First-principles data

With DFT (r2SCAN), we obtain for Pb$_{\mathrm{In}}$ in rhombohedral InCoF$_6$ in #148 (sublattice concentration 1/4) (remark: doubtful: the run may have ended in a false, metastable or unconverged electronic or spin state) a DOS within ~0.4 eV of E$_F$ of 0.231 states/eV per atom and a spin polarization P close to the Fermi level of -100 %.
With hybrid DFT (HSE06), we obtain for Ni3Sn-type Ti$_3$In (remark: doubtful: the average over energy may be far from the value at the Fermi level itself, and can even change the other way) a DOS within ~0.4 eV of E$_F$ of 0.672 states/eV per atom.
Calculations on monoclinic Ba$_6$PdN in #12 with BEEF-vdW yield a DOS within ~0.4 eV of E$_F$ of 1.052 states/eV per atom.
Calculations on orthorhombic PtSi with rev-vdW-DF2 yield a DOS within ~0.4 eV of E$_F$ of 0.255 states/eV per atom.
With HISS, we obtain for Cu$_{\mathrm{Pd}}$ in orthorhombic PdSi (sublattice concentration 1/16) a DOS within ~0.4 eV of E$_F$ of 0.218 states/eV per atom.
Calculations on a neutral Te vacancy (next to 4 Cd and 2 Mg) in MgCdTe2 in C2/m (48-atom cell) with DFT (PBEsol) yield a DOS within ~0.4 eV of E$_F$ of 0.114 states/eV per atom.
Calculations on B$_{\mathrm{N}}$ in trigonal MoN in #156 (sublattice concentration 1/18) with DFT (PBEsol) yield a DOS within ~0.4 eV of E$_F$ of 0.504 states/eV per atom.
With DFT (PBEsol), we obtain for monoclinic Mo$_4$Co$_3$NiGe$_4$ in #6 a DOS within ~0.4 eV of E$_F$ of 0.913 states/eV per atom and an excess enthalpy over a mechanical mixture of Pnma MoCoGe and Pnma MoNiGe of 4.255 meV per atom.
With optB86b-vdW, we obtain for orthorhombic SrCo$_2$Ga$_3$ in #63 a DOS within ~0.4 eV of E$_F$ of 0.738 states/eV per atom.
Calculations on rhombohedral Ti$_8$PbO$_9$ in #160 (closely spaced dopants) with DFT (r2SCAN) yield a DOS within ~0.4 eV of E$_F$ of 0.290 states/eV per atom and a pair association energy (negative favors association) of 0.055 eV.
With PBEsol+SOC, we obtain for tetragonal Sc$_3$Co$_2$Ga in #123 a DOS within ~0.4 eV of E$_F$ of 0.572 states/eV per atom, a maximum atom-resolved spin moment of 0.499 μB and a largest absolute orbital contribution to an atom's magnetic moment of 0.025 μB.
With rev-vdW-DF2, we obtain for Ta$_{\mathrm{Nb}}$ in tetragonal NbRuCu in #107 (sublattice concentration 1/9) a DOS within ~0.4 eV of E$_F$ of 0.712 states/eV per atom.
Calculations on hexagonal SrMg$_6$Zn$_4$ in #187 with r2SCAN+SOC yield a DOS within ~0.4 eV of E$_F$ of 0.353 states/eV per atom.
Calculations on V$_{\mathrm{Zr}}^{0}$ (site 2 of 5) in monoclinic Hf$_2$Zr$_5$C$_3$N$_4$ in #8 (periodic cell with 42 atoms) with DFT (r2SCAN) yield a DOS within ~0.4 eV of E$_F$ of 0.221 states/eV per atom.
Calculations on Pt$_{\mathrm{Fe}}$ in full-Heusler Co$_2$FeSi (12.5% Pt doping) with DFT (r2SCAN) yield a DOS within ~0.4 eV of E$_F$ of 0.333 states/eV per atom, a spin polarization P close to the Fermi level of -12.81 %, a net spin magnetic moment per cell of 44.23 μB and a maximum atom-resolved spin moment of 3.130 μB.
Calculations on tetragonal VMo$_5$Ge$_2$ in #115 with DFT (PBEsol) yield a DOS within ~0.4 eV of E$_F$ of 0.505 states/eV per atom.
Calculations on tetragonal Ta$_8$CuAuGa$_2$ in #89 with DFT (PBEsol) yield a DOS within ~0.4 eV of E$_F$ of 0.664 states/eV per atom.
With hybrid DFT (HSE06), we obtain for Ga$_{\mathrm{Y}}^{0}$ in tetragonal YZn$_6$Ga$_2$ in #123 (periodic cell with 36 atoms) a DOS within ~0.4 eV of E$_F$ of 0.211 states/eV per atom.
With DFT (PBEsol), we obtain for B$_{\mathrm{Rh}}^{0}$ (site 3 of 4) in orthorhombic Rh$_4$Cu$_2$B$_3$ in #38 (periodic cell with 36 atoms) a DOS within ~0.4 eV of E$_F$ of 0.329 states/eV per atom.
With rev-vdW-DF2, we obtain for a neutral Sn vacancy (site 4 of 4) in Sn4S7Te in Pm (24-atom cell) a DOS within ~0.4 eV of E$_F$ of 0.110 states/eV per atom.
With DFT (r2SCAN), we obtain for Sn substituting for Al (site 4 of 5) in TiCuAl5 in R3m (1 in 20) a DOS within ~0.4 eV of E$_F$ of 0.558 states/eV per atom.
Calculations on La$_{\mathrm{Ca}}$ (18-fold site) in triclinic Ca$_3$Pt$_4$Zn$_7$ in #2 (sublattice concentration 1/6) with r2SCAN+SOC yield a DOS within ~0.4 eV of E$_F$ of 0.378 states/eV per atom.
Calculations on Bi$_{\mathrm{P}}$ (site 3 of 5) in orthorhombic ordered NbAs$_{0.125}$P$_{0.875}$ in #38 (sublattice concentration 1/14) with DFT (r2SCAN) yield a DOS within ~0.4 eV of E$_F$ of 0.269 states/eV per atom.
Calculations on orthorhombic La$_2$Nb$_{25}$C$_{27}$ in #71 (closely spaced dopants) with r2SCAN+D3(BJ)-ATM+SOC yield a DOS within ~0.4 eV of E$_F$ of 0.343 states/eV per atom.
Calculations on triclinic Ta$_3$Nb$_2$TiC$_6$ in #2 with r2SCAN+SOC yield a DOS within ~0.4 eV of E$_F$ of 0.325 states/eV per atom.
Calculations on V$_{\mathrm{Pd}}^{0}$ (site 4 of 5) in tetragonal CrPd$_{14}$Ag in #123 (periodic cell with 32 atoms) with SCAN+rVV10 yield a DOS within ~0.4 eV of E$_F$ of 1.196 states/eV per atom, a spin polarization P close to the Fermi level of 26.91 %, a net spin magnetic moment per cell of 2.125 μB and a maximum atom-resolved spin moment of 3.323 μB.
With DFT (r2SCAN), we obtain for V$_{\mathrm{Al}}^{0}$ (next to 4 As) in monoclinic Al$_4$NAs$_3$ in #5 (periodic cell with 48 atoms) a DOS within ~0.4 eV of E$_F$ of 0.132 states/eV per atom.
Calculations on Al$_{\mathrm{B}}$ (3-fold site) in monoclinic Nb$_3$B$_4$ in #12 (sublattice concentration 1/20) with hybrid DFT (HSE06) yield a DOS within ~0.4 eV of E$_F$ of 0.251 states/eV per atom.
Calculations on triclinic CoPt$_3$Cu$_4$ in #2 with DFT (PBEsol) yield a DOS within ~0.4 eV of E$_F$ of 0.723 states/eV per atom, a spin polarization P close to the Fermi level of -41.51 % and a maximum atom-resolved spin moment of 1.715 μB.
With hybrid DFT (HSE06), we obtain for Sn$_{\mathrm{Al}}$ (8-fold site) in rhombohedral LaPt$_4$Al$_3$ in #166 (sublattice concentration 1/21) a DOS within ~0.4 eV of E$_F$ of 0.236 states/eV per atom.
With hybrid DFT (HSE06), we obtain for a neutral Y-on-Sn antisite in La2YSn in P4/mmm (32-atom cell) a DOS within ~0.4 eV of E$_F$ of 0.969 states/eV per atom.
Calculations on Al$_{\mathrm{Pd}}^{0}$ (site 3 of 4) in tetragonal Zr$_2$Pd$_9$Al in #123 (periodic cell with 24 atoms) with DFT (r2SCAN) yield a DOS within ~0.4 eV of E$_F$ of 0.432 states/eV per atom.